crystal	system	functional	remark	result
bare α-quartz SiO2(0001), closed by siloxane bridges	reaction MeOH → OMe* + H* (dissociative adsorption), 1.44 nm² cell	HSE06-D3(BJ)//r2SCAN+rVV10 with a ωB97M-V cluster correction	not checked against measurements	reactant adsorption energy (negative if bound) -0.27 eV
Si(100)-(2×1):F with one F per dimer atom	etch step F2(g) → F (on a further Si and a further Si) + F (on the site's neighbour Si), with the surface's Si-Si parted (the first reaction of F2 near the Si-Si dimer bond of (*Si)2(*SiF)SiF; biaxially strained by -2%), 1.14 nm² cell	r2SCAN+rVV10	not checked against measurements	reactant adsorption energy (negative if bound) -0.14 eV; product energy minus the sum of the isolated reactant energies -6.74 eV